formula & symmetry & case & method & remark & computed bandgap [eV] \\
\hline
Ga2GeIn2O8 & C2/m, monoclinic & biaxially strained by -2% in the (001) plane & r2SCAN & - & 2.39 \\
AsBi6PSc8 & Immm, orthorhombic & biaxially strained by +0.5% in the (100) plane & PBEsol & - & 0.00 \\
ScCr5 & C2/m & - & HISS & - & 0.00 \\
Hf2ZrSnS8 & P1 & - & GW (G0W0@PBEsol) & - & 1.09 \\
Mn2Cu3Ge & P63/mmc & - & r2SCAN & not the ground state & 0.00 \\
IrO6Ru2 & P-3m1, trigonal & biaxially strained by +0.8% in the (0001) plane & HSE06 & - & 0.00 \\
WTiS4 & Cm & - & r2SCAN+rVV10 & - & 0.00 \\
Hg3MgS4 & R3m, rhombohedral & fixed MgCd3S4 cell & HSE06 & - & 1.00 \\
Pb2Si13Sn & P-42m, tetragonal & biaxially strained by -2.4% in the (001) plane & HSE06 & - & 0.00 \\
Sc4AgZn2In & R-3m & - & r2SCAN & - & 0.00 \\
InBi & P2/m & P2/m order with 42% unlike pairs & HSE06 & - & 0.00 \\
C4H6Cl10Ge4 & P-1, triclinic & - & HISS & - & 5.96 \\